According to r2SCAN ΔSCF on r2SCAN+rVV10 geometries, a surface O atom (bonded to 2 Ga, and to Al of the adsorbate; level with the adsorbate-free surface's top heavy atom) beside reacted AlCl3 (split into AlCl2 (on Ga and O) and Cl (on Ga)) on bare β-Ga2O3(010) (coverage 0.73 per nm²) (remark: its lab check passed, but had no case like this; the surface is metastable, as it has a lower form; other products may be lower) has an O 1s binding energy (referenced to the vacuum level of the adsorbate-free surface, calibrated to one measured line) of 537.14 eV, a XPS chemical shift of O 1s from the substrate component of 0.79 eV, an O 1s BE shift from the substrate line (initial-state part only) of 0.56 eV and a screening component of the substrate-referenced oxygen 1s binding-energy shift of 0.23 eV. At the HSE06 on r2SCAN geometries level, a Ga atom (bonded to 5 O; 3.49 Å from the defect) at interstitial H (charge -1; as H on metal; nearest metals Zn at 1.7 Å, Ga at 1.7 Å, Zn at 2.8 Å, Ga at 3.1 Å and Ga at 3.1 Å) in amorphous Ga-Zn oxide (Ga:Zn = 5:1) (remark: such values missed their lab check; a learned potential made the glass; usually not the lowest form at this charge) shows a ⁷¹Ga quadrupolar coupling constant C_Q of -15.0 MHz. At the r2SCAN meta-GGA level, Sc on Si's site in TiSi2 (Cmcm) (the lowest of the inequivalent sites) shows a partial charge on scandium from Bader analysis of 1.22 e, a local magnetic moment on Sc of 0 μB, a relaxation volume ΔV_rel of 11.5 Å3, a nearest Sc–Si separation of 2.66 Å and a nearest Sc–Ti separation of 2.70 Å. According to r2SCAN meta-GGA, vacancy-mediated migration of K in titanium carbide (Fm-3m) (on the Ti sublattice, in a pair with one Ti vacancy) has a QTAIM charge of K in the ground-state configuration of 0.61 e, a m_K, lowest-energy state of 0 μB, a ΔV_rel (ground state) of 8.7 Å3, a d_min(K-C) in the lowest-energy configuration of 2.46 Å and a d_min(K-Ti) in the lowest-energy configuration of 2.91 Å. At the LC-ωPBE-D3(BJ)/SMD//B3LYP-D4 level, the aqueous cleavage of the Si-B bond of SiH2(OH)-BH3⁻ (a cluster model of boron-doped silicon) by OH⁻ with N(CH3)4⁺ (direct mechanism with no adduct intermediate, 3 additional explicit waters, preformed etchant complex at 1 mol/L) (remark: this method missed its lab check) shows a Gibbs free energy of the reactant complex relative to the separated reactants at 25 °C of 11.3 kJ mol⁻¹, a Gibbs free energy of the first transition state (H transfer) relative to the separated reactants at 25 °C of 140.5 kJ mol⁻¹, a free energy ΔG_int at 25 °C of the reaction intermediate prior to bond scission relative to the free reactants of 71.8 kJ mol⁻¹, a Gibbs energy of the second transition state relative to the separated reactants (Si-O forms, Si-B breaks and 2 H transfers, 25 °C) of 118.0 kJ/mol and a ΔG of the product complex vs. separated reactants (25 °C) of -97.7 kJ mol⁻¹. According to r2SCAN+rVV10//rev-vdW-DF2, monatomic hydrogen adsorbed on the (110) facet of CoAl terminated by both Al and Co after uptake of 7.7 chlorine adatoms per square nanometer (lateral cell area: 0.91 nm²) (remark: the same calculation in rev-vdW-DF2 missed its lab check on clean surfaces; the slab's lower magnetic state isn't used) has a formation energy referenced to gas-phase H2 of -0.68 eV and a change in adsorption energy relative to the clean surface (positive = weaker binding) of 0.18 eV. According to r2SCAN+rVV10, the reaction Si-CH3 + CH3OH → Si-OCH3 + CH4 of one molecule with one Si-CH3 bond in hydrogenated amorphous silicon carbide (SiC:H) with 42% H (modelled as Si40C44H60) (at one 1.87 Å bond picked for a low transition state, with the attacked Si bonded to 1 H and 3 C, and the leaving C to 3 H and 1 Si at angles of 107°, 112° and 114° to the bond, at the transition state) (remark: the glass is a bond-switching model) has an imaginary frequency (rest of the glass fixed) of 1032 1/cm, a distance of the departing carbon atom from the attacked silicon atom of 2.22 Å, a d(Si–O) between the attacked atom and the O from the molecule of 1.92 Å, a distance of the transferred hydrogen atom from the molecule's oxygen atom of 1.16 Å and a distance of the transferred hydrogen atom from the leaving carbon atom of 1.43 Å. According to DD-RSH-CAM, a Rh substitutional on Sc (RhSc) in C-type scandium oxide (at the 8a Wyckoff position with 6 O nearest neighbours, average distance 2.12 Å) has a minimum Rh–O interatomic distance in charge state 0 of 2.07 Å, a distance of the Rh atom from the lattice site, charge 0 of 0.00 Å, a minimum Rh–O interatomic distance in charge state -1 of 2.13 Å, a distance of the Rh atom from the lattice site, charge -1 of 0.00 Å, a minimum Rh–O interatomic distance in charge state -2 of 2.37 Å and a distance of the Rh atom from the lattice site, charge -2 of 0.00 Å. At the r2SCAN+rVV10 level, the reaction Hf-O + NH3 → Hf-NH2 + H-O of one molecule with one Hf-O bond in HfAl2O5 in the amorphous state (min. found across such bonds) (remark: barely checked against measurements; a learned potential made the glass; probably about 0.2 eV too low, to judge by coupled cluster on molecules; the search is unsure in glasses with a metal; the molecule may have easier ways to react; the attacked bond doesn't fully break; a higher saddle may lie on the way) shows a saddle-point energy (isolated molecule + pristine glass taken as zero) of -0.13 eV. At the r2SCAN-D4/SMD//B3LYP-D4 with no outer waters level, the formation of [RuO(C3H2O4)(H2O)3] from [Ru(OH)4(H2O)2] and C3H4O4 in aqueous solution with release of 2 H2O (ligand, in any protonation state: malonate) (remark: not checked against measurements, and ωB97M-V/SMD's mean absolute error on binding constants is 9.3 log units) shows a log K_eq at 25 °C of 9.3. At the r2SCAN meta-GGA level, an O atom (bonded to 5 Zn; 3.83 Å from the defect) at interstitial H (charge +1; as a hydroxyl; nearest metals Zn at 2.4 Å, Zn at 2.6 Å, Zn at 2.6 Å, Zn at 2.8 Å and Zn at 2.9 Å) in amorphous In-Zn oxide (In:Zn = 1:5) (remark: such values missed their lab check; a learned potential made the glass; includes a lasting rearrangement of the glass) shows a ¹⁷O quadrupole coupling constant (C_Q) of 1.31 MHz and a quadrupole asymmetry parameter η of 0.17. According to HSE06 on r2SCAN geometries, a Zn atom (bonded to 4 O; 3.20 Å from the defect) at an O vacancy (charge +2; the missing O was bonded to 2 In and 1 Ga; nearest metals In at 2.2 Å, Ga at 2.8 Å, In at 3.0 Å, Zn at 3.2 Å and Ga at 3.3 Å) in amorphous oxide with a metal composition of In:Ga:Zn = 1:3:2 (remark: such values missed their lab check; a learned potential made the glass) has an electric quadrupole interaction constant C_Q(⁶⁷Zn) of 31.0 MHz. According to r2SCAN meta-GGA, a W substitutional on Mo (WMo) in molybdenum phosphide (P-6m2) (Δμ_i ≤ 0 and vacancy E_f ≥ 0 as the only bounds on the rich limits, no limits from other compounds) (remark: not checked against measurements) has a solution energy of W under Mo-rich conditions, relative to bulk W of 0.53 eV and a solution energy of W under P-rich conditions, relative to bulk W of -0.88 eV. At the harmonic transition-state theory on RPBE//rev-vdW-DF2 level, Ir(cyclo-C(CH2)CHCHCHCH)* → Ir* + cyclo-C(CH2)CHCHCHCH* on Ir(100) shows a log10 of the site-normalized backward rate constant in s⁻¹ at unit coverages, 300 °C of -0.5. At the LAK on r2SCAN geometries level, an O atom (bonded to 4 In; 3.54 Å from the defect) at an O vacancy with one H 2.8 Å away (charge -1; as H on metal; the missing O was bonded to 4 In; the metals nearest to the vacant site are In at 1.8 Å, In at 2.1 Å, In at 2.1 Å, In at 2.6 Å and In at 3.7 Å) in In2O3 in the amorphous state (remark: such values missed their lab check; a learned potential made the glass; it may ionize in a larger cell; metals trap two of the electrons, and in HSE06 such forms are almost never as stable as charge +1) shows a ¹⁷O quadrupole coupling constant (C_Q) of 2.10 MHz. According to r2SCAN meta-GGA, In replacing As near the interface of HfO2 on In-terminated InAs(001) (1.1 Å into the InAs from interface 2, the lower cation-terminated (001) face of InAs against HfO2, at a site bonded to 4 In, Fermi level at the VBM of InAs, against tetragonal In and grey As) (remark: one site in one model; includes a wider rearrangement of the stack; not converged with the cell's size; not checked against measurements) has a ΔE_f, charge state +4 of 1.18 eV, a ΔE_f, charge state +3 of 1.65 eV and a ΔE_f, charge state +2 of 1.36 eV. According to rev-vdW-DF2, the band of the rock of CH2 bonded to two C (mixed with the C-C stretch of CH2 bonded to two C; the 3rd highest in wavenumber of 5 such; one mode per cell) at the reacting site after the step O-H* + Ir(EtCp)(cod) → O-Ir(cod)* + EtCpH (cod = 1,5-cyclooctadiene) on α-cristobalite SiO2(101) with 4.9 single silanols per nm² (1.6 nm² cell) (remark: such values missed their lab check in r2SCAN+rVV10; the product may have lower forms) has a harmonic frequency of 796 1/cm. According to DFT (PBEsol), Nb diffusion along the coincidence interface of Rh(111) with Ti-terminated TiN(111) (matched at 16:13 surface cells, rotated by 13.9°, TiN strained by -0.4% and -0.4%) (remark: the same calculation in r2SCAN missed its lab check; an idealized interface) has a substitutional Nb energy relative to the most stable Nb site there of 0.00 eV. At the LAK on r2SCAN geometries level, a Ga atom (bonded to 4 O; 3.26 Å from the defect) at an O vacancy with one H 2.8 Å away (charge -1; as H on metal; the missing O was bonded to 3 In; the metals nearest to the vacant site are In at 1.9 Å, In at 2.0 Å, In at 2.5 Å, In at 3.1 Å and In at 3.2 Å) in amorphous oxide with a metal composition of In:Ga:Zn = 4:2:3 (remark: such values missed their lab check; a learned potential made the glass; metals trap two of the electrons, and in HSE06 such forms are almost never as stable as charge +1) shows a ⁷¹Ga quadrupolar coupling constant C_Q of 9.0 MHz. At the harmonic transition-state theory on r2SCAN+rVV10//rev-vdW-DF2 level, cleavage of TaF5* into TaF4* + F* on a TaSi2(10-12) slab terminated by Si and pre-covered by 6.5 CH3 per nm² (lateral cell area: 1.53 nm²) (remark: the same calculation in rev-vdW-DF2 missed its lab check on clean surfaces' barriers; the surface itself rearranges; the layer rearranges into a higher form than its reference, and a lower one may exist; getting through the layer probably has a higher barrier; may be too fast, as any rise to the separated fragments isn't counted) shows a log10 of the rate constant of the forward reaction in s⁻¹ at 200 °C of 5.1, a log10 of the rate constant of the forward reaction in s⁻¹ at 300 °C of 6.2, a log10 of the rate constant of the forward reaction in s⁻¹ at 400 °C of 7.0 and a log10(reaction probability per collision from the gas) at 300 °C, site blocking by the layer ignored of -4.7. According to ωB97M-V/C-PCM//B3LYP-D4, the aqueous cleavage of the Si-Ge bond of SiH2(OH)-GeH3 (a cluster model of SiGe) by acid hydrolysis with H3O⁺ (3 further explicit waters, etchant at 1 mol/L, direct path with no adduct) (remark: this method missed its lab check; the change with temperature is unreliable; probably too high, as the hydronium must stay beside the bond; ωB97M-V's barriers for Ge and SiGe are far above those from measured etch rates) has a log10 of the per-bond transition state theory rate in s⁻¹ at 80 °C in 1 M etchant of -10.6 and a log10 of the per-bond transition state theory rate in s⁻¹ at 160 °C in 1 M etchant of -8.1. At the DFT (PBEsol) level, the band of the skeletal bend at O bonded to Al, C and Ru (mixed with the skeletal bend at Al bonded to C, O and three Ru; rock of CH3 bonded to C; the lower in wavenumber of 2 such; one mode per cell) at the reacting site after the step AlMe2(OiPr) → AlMe(OiPr)* + Me* on uncovered (0001) face of ruthenium (A_cell = 1.0 nm²) (remark: not checked against measurements; the product may have lower forms) shows a surface-normal component of the infrared intensity per cell of 1.5 km/mol. At the binary-encounter-Bethe (BEB) theory on G0W0 levels//ωB97X-D3(BJ) level, gaseous FeCp(CO) (name: carbonyl(cyclopentadienyl)iron) (remark: not checked against measurements) shows a total electron ionization (EI) cross-section maximum of 19.1 Å² and an incident electron energy at maximum ionization cross section of 82 eV. At the RPBE//r2SCAN+rVV10 level, the reaction O-H* + SiH3Cl → O-SiH3* + HCl (first ligand exchange) on hydroxylated m-HfO2(-111) (2.3 terminal OH nm⁻², 2.3 bridging OH nm⁻²) (lateral cell size 1.31 nm²) (remark: r2SCAN+rVV10 missed its lab check on barriers; a higher saddle may lie on the way; a lower path may exist; other bonds change too) shows an activation barrier, largest rise from a minimum to a saddle of 1.03 eV, an energy of the activated complex with the isolated reactants taken as zero of 0.72 eV, a backward barrier from an intermediate of 1.46 eV and an overall ΔE‡ including the desorption step (greatest rise from any state to any that follows it) of 1.03 eV. At the r2SCAN meta-GGA level, S on N's site next to a vacancy of N in wurtzite GaN (P63mc) (charge +1, C1 symmetry, atom: the defect's S, with 4 Ga as neighbours) shows a maximum eigenvalue of the atom's 3×3 on-site Hessian block (all other atoms frozen) of 16.8 eV/Å², an on-site IFC (intermediate axis, other atoms fixed) of 15.4 eV/Å² and a smallest eigenvalue of the on-site force-constant matrix with all other atoms held fixed of 13.5 eV/Å². According to HSE06 hybrid DFT, the Ca–H complex (Ca_Y–H_i) in cubic yttrium oxide (charge -1, spin 1/2, on the Y site with 6 O at a mean 2.28 Å, about C1 symmetry, nucleus: O with 4 Y at 2.26 to 2.31 Å and 1 H at 2.51 Å, 2.51 Å from the atom with the most spin) (remark: this charge is never the stable one) has a ¹⁷O A-tensor eigenvalue of smallest magnitude of -6.35 MHz, an intermediate-magnitude principal value of the ¹⁷O hyperfine tensor of -6.51 MHz, a largest-magnitude principal value of the ¹⁷O hyperfine tensor of -32.2 MHz and a core-polarization contribution to the ¹⁷O isotropic hyperfine coupling constant of 7.12 MHz. According to r2SCAN+rVV10, C2H4 adsorbed on bare β-Si3N4(0001) (coverage 0.67 per nm², intact) (remark: the surface is metastable, as it has a lower form) has a shortest C_ads–Si_surf bond distance of 1.89 Å, a shortest C_ads–N_surf bond distance of 1.50 Å, a maximum adsorption-induced C–C bond length change of 0.207 Å and a largest C-H bond length change upon adsorption of 0.012 Å. According to r2SCAN on HSE06 geometries, a Zn substitutional on Si (ZnSi) in zinc-blende GeSi (an ordered alloy, charge -1, spin 1/2, about Cs symmetry, nucleus: Si with 4 Ge at 2.40 to 2.41 Å, 6.05 Å from the atom with the most spin, mean of 2 alike) (remark: probably depends on the cell's size) has an atomic spin population (Voronoi partitioning) of 0.027 electrons. According to r2SCAN meta-GGA, a Zn substitutional on Hf (ZnHf) in hafnium silicate (I4_1/amd) (spin magnetic moments of 0 and 1 μB in charge states 0 and -1, respectively, metastable in charge state -1) (remark: the spin is unsure; one charge is never the lowest (negative U); less sure for a partly filled level; one vibration describes it poorly; such values missed their lab check) has a ħω_eff, charge state q = 0, along the 0/-1 configuration coordinate of 75 meV, a S_HR in charge state -1, from the geometry of charge state 0 of 130 and a ħω_eff, charge state q = -1, along the 0/-1 configuration coordinate of 34 meV. At the ωB97M-V//ωB97X-D3(BJ) level, gaseous Y(OH)(OiPr)2 (name: hydroxodiisopropoxoyttrium) shows a contribution of oxygen 2p atomic orbitals to the molecular orbital that loses an electron on vertical ionization of 70 %, a contribution of carbon 2p atomic orbitals to the molecular orbital that loses an electron on vertical ionization of 14 %, a contribution of hydrogen 1s atomic orbitals to the molecular orbital that loses an electron on vertical ionization of 10 % and an rms radius of the orbital vacated by ionization without geometry relaxation of 1.8 Å. At the HSE06 on r2SCAN geometries level, an O atom (bonded to 4 Zn; 3.61 Å from the defect) at an O vacancy holding one H (charge -1; as H on metal; the missing O was bonded to 2 Ga and 1 Zn; nearest metals Ga at 1.4 Å, Ga at 1.6 Å, Zn at 1.7 Å, Zn at 3.2 Å and Zn at 3.3 Å) in a-Ga-Zn-O (cation ratio Ga:Zn = 1:5) (remark: such values missed their lab check; a learned potential made the glass; it may ionize in a larger cell; metals trap two of the electrons, and in HSE06 such forms are almost never as stable as charge +1) shows a ¹⁷O quadrupole coupling constant (C_Q) of 4.69 MHz. At the r2SCAN+rVV10 level, Zr/Au(111) (single adatom) shows a hcp-hollow energy minus fcc-hollow energy of -0.028 eV.